Ti3Ta2NbMo3Al3 (space group Cmm2, No. 35) by TPSS (remark: doubtful: it includes the strain energy of another functional's geometry) -> mixing energy relative to TiNbMoAl and TiTaMoAl in the P4mm structure 0.260 meV atom⁻¹